monoclinic Sn$_4$STe$_3$ (space group Pm, #6) / DFT (PBEsol) / formation energy -0.31 eV per atom
orthorhombic Ag$_3$CuS$_2$ (space group Ibam, #72) / PBE+D3(BJ) (remark: doubtful: it includes the strain energy of another functional's geometry) / formation energy -0.03 eV per atom
hexagonal cesium manganese iodide (space group P6$_3$/mmc, #194) / DFT (LDA) (remark: doubtful: it includes the strain energy of another functional's geometry) / formation energy -1.04 eV per atom
SmV4Cu3O12 (space group C2/m) / PBE+U / formation energy -2.20 eV per atom